Calculated properties

Within DFT-r2SCAN, Ba2ZnMoN4 (Pmmn) is found to have a frequency ω of the strongest infrared-active mode of 622 1/cm, an intensity of the strongest infrared line of 2724 km/mol, a total IR intensity of 8655 km/mol and a frequency of the highest polar LO mode of 924 1/cm. alpha-VTeO4 (P21/c) was studied in r2SCAN+U+rVV10 and HSE06, where its frequency ω of the strongest infrared-active mode equals 442 1/cm, its intensity of the strongest infrared line equals 898 km/mol, its total IR intensity equals 5502 km/mol and its frequency of the highest polar LO mode equals 1003 1/cm. CuWO4 (P-1) was studied in r2SCAN and HSE06, where its frequency ω of the strongest infrared-active mode equals 713 1/cm, its intensity of the strongest infrared line equals 1166 km/mol, its total IR intensity equals 5194 km/mol and its frequency of the highest polar LO mode equals 1026 1/cm. SrNiSi2O6 (C2/c) was studied in r2SCAN+U and HSE06, where its frequency ω of the strongest infrared-active mode equals 856 1/cm, its intensity of the strongest infrared line equals 1078 km/mol, its total IR intensity equals 6853 km/mol and its frequency of the highest polar LO mode equals 1114 1/cm. Within r2SCAN+rVV10 and r2SCAN, La3AsS6 (Cmc21) is found to have a frequency ω of the strongest infrared-active mode of 192 1/cm, an intensity of the strongest infrared line of 584 km/mol, a total IR intensity of 4691 km/mol and a frequency of the highest polar LO mode of 366 1/cm. Rb2Se2 (P-62m) was studied in r2SCAN+rVV10 and r2SCAN, where its frequency ω of the strongest infrared-active mode equals 112 1/cm, its intensity of the strongest infrared line equals 66.6 km/mol, its total IR intensity equals 169 km/mol and its frequency of the highest polar LO mode equals 137 1/cm. GaPTeSe3 (P1) was studied in r2SCAN+rVV10 and r2SCAN, where its frequency ω of the strongest infrared-active mode equals 372 1/cm, its intensity of the strongest infrared line equals 212 km/mol, its total IR intensity equals 1231 km/mol and its frequency of the highest polar LO mode equals 420 1/cm. Within r2SCAN and PBEsol, GdTa3O9 (C2/m) is found to have a frequency ω of the strongest infrared-active mode of 230 1/cm, an intensity of the strongest infrared line of 2690 km/mol, a total IR intensity of 19637 km/mol and a frequency of the highest polar LO mode of 938 1/cm. Y3AgO6 (P-1) was studied in DFT-r2SCAN, where its frequency ω of the strongest infrared-active mode equals 331 1/cm, its intensity of the strongest infrared line equals 1354 km/mol, its total IR intensity equals 7936 km/mol and its frequency of the highest polar LO mode equals 655 1/cm. Ba3Ta2VO9 (P-3m1) was studied in r2SCAN+U and HSE06, where its frequency ω of the strongest infrared-active mode equals 239 1/cm, its intensity of the strongest infrared line equals 4618 km/mol, its total IR intensity equals 16376 km/mol and its frequency of the highest polar LO mode equals 796 1/cm. Ta2Ni3Se8 (Pbam) was studied in DFT-r2SCAN, where its frequency ω of the strongest infrared-active mode equals 213 1/cm, its intensity of the strongest infrared line equals 216 km/mol, its total IR intensity equals 702 km/mol and its frequency of the highest polar LO mode equals 308 1/cm. La2O2(SeO4) (C2/c) was studied in DFT-r2SCAN, where its frequency ω of the strongest infrared-active mode equals 281 1/cm, its intensity of the strongest infrared line equals 1291 km/mol, its total IR intensity equals 6134 km/mol and its frequency of the highest polar LO mode equals 915 1/cm.